DFT results

1. RbSb2 (C2/m), interstitial H, in the growth that favours it most: r²SCAN+rVV10 with HSE06 band edges formation energy for E$_F$ in the middle of the band gap 1.54 eV
2. barium triselenide (P$\bar{4}$2$_1$m, tetragonal), bromine dopant on a selenium site (BrSe), Wyckoff 4e, fractional coordinates (0.19, 0.69, 0.48), defect formation energy minimized over allowed chemical potentials: r²SCAN+rVV10 with HSE06 band edges formation energy for E$_F$ in the middle of the band gap 1.02 eV
3. ordered Mg$_{0.5}$Hg$_{0.5}$Se (P3m1, trigonal), mercury antisite on the magnesium site (HgMg), under the most favorable growth conditions for the defect: r²SCAN+rVV10 with HSE06 band edges formation energy for E$_F$ in the middle of the band gap 0.05 eV
4. hexagonal lithium phosphide (P6$_3$/mmc, hexagonal), phosphorus self-interstitial ($\mathrm{P_{i}}$), under the most favorable growth conditions for the defect: r²SCAN with HSE06 band edges (remark: further charges may be stable) formation energy for E$_F$ in the middle of the band gap 1.98 eV
5. Ruddlesden-Popper SrLa2Al2O7 (I4/mmm), interstitial H, in the growth that favours it most: r²SCAN with HSE06 band edges formation energy for E$_F$ in the middle of the band gap 1.10 eV
6. AgCu$_2$PS$_4$ (Pmn2$_1$, orthorhombic), copper antisite on the silver site (CuAg), under the most favorable growth conditions for the defect: r²SCAN with HSE06 band edges (remark: further charges may be stable) formation energy for E$_F$ in the middle of the band gap 0.16 eV
7. germanium disulfide (I$\bar{4}$2d, tetragonal), germanium self-interstitial ($\mathrm{Ge_{i}}$), under the most favorable growth conditions for the defect: r²SCAN with HSE06 band edges formation energy for E$_F$ in the middle of the band gap 2.07 eV
8. TaI$_2$Cl$_3$ (P$\bar{1}$, triclinic), tungsten dopant on a tantalum site (WTa), host decomposition products as atomic reservoirs: r²SCAN+rVV10 with HSE06 band edges formation energy for E$_F$ in the middle of the band gap 1.50 eV
9. Bi$_{25}$GaO$_{39}$ (P1, triclinic), chlorine dopant on an oxygen site (ClO), 1a position (0.16, 1.0, 0.71), optimal growth conditions for forming this defect: r²SCAN with HSE06 band edges formation energy for E$_F$ in the middle of the band gap 1.01 eV
10. TbPO4 (I41/amd), interstitial H, in the growth that favours it most: r²SCAN with HSE06 band edges formation energy for E$_F$ in the middle of the band gap 2.19 eV
11. zinc selenide, zirconium dopant on a zinc site (ZrZn), under the most favorable growth conditions for the defect: r²SCAN with HSE06 band edges (remark: further charges may be stable) formation energy for E$_F$ in the middle of the band gap 1.44 eV
12. hafnium disulfide (R$\bar{3}$m, rhombohedral), niobium dopant on a hafnium site (NbHf), under the most favorable growth conditions for the defect: r²SCAN+rVV10 with HSE06 band edges formation energy for E$_F$ in the middle of the band gap 0.60 eV